{"compound": "Rh2Zr4Te13", "space_group": "C2/m", "method": "r2SCAN+rVV10", "magnetic moment [μB/atom]": 0.00}
{"compound": "Fe₇Ti₅O₁₈", "space_group": "P1, triclinic", "method": "r2SCAN+U", "magnetic moment [μB/atom]": 0.67}
{"compound": "CsB₃O₅", "space_group": "P2₁2₁2₁, orthorhombic", "method": "DFT (r2SCAN)", "magnetic moment [μB/atom]": 0.00}
{"compound": "Ba₁₂PtAu₆", "space_group": "R3̄, rhombohedral", "method": "DFT (r2SCAN)", "magnetic moment [μB/atom]": 0.00}
{"compound": "PbMg₂₃Zn₈S₃₂", "space_group": "P4̄2m, tetragonal", "method": "r2SCANh", "magnetic moment [μB/atom]": 0.00}
{"compound": "TaW", "space_group": "Fd3̄m, cubic", "method": "DFT (r2SCAN)", "magnetic moment [μB/atom]": 0.00}
{"compound": "Y₃SnN₂", "space_group": "P6₃/mmc, hexagonal", "method": "r2SCAN+rVV10", "magnetic moment [μB/atom]": 0.00}
{"compound": "Hf₅Sn₂", "space_group": "C2/m, monoclinic", "method": "DFT (r2SCAN)", "magnetic moment [μB/atom]": 0.00}